DFT results

KNa2YBr5Cl (space group P1, No. 1) by HSEsol (remark: doubtful: it includes the strain energy of another functional's geometry) → energy of mixing from KNa2YCl6 and KNa2YBr6 in the R3 structure -1.385 meV/atom
KNa2YBrCl5 (space group P1, No. 1) by HSE06 → energy of mixing from KNa2YCl6 and KNa2YBr6 in the R3 structure -0.784 meV/atom